Simulation summary

PtAl₂ (space group Fm3̄m), V_Pt–I complex by DFT (r2SCAN) (remark: not checked against measurements; the lowest interstitial has a host atom off its site, which may take a high barrier to reach; in the undisturbed crystal it would dissolve less, bind to vacancies much more strongly and perhaps move faster) -> log₁₀ cv for 50% I trapping at 100 °C (cv in vacancies per host atom) -36.7, log₁₀ cv for 50% I trapping at 400 °C (cv in vacancies per host atom) -20.2, log₁₀ cv for 50% I trapping at 800 °C (cv in vacancies per host atom) -12.6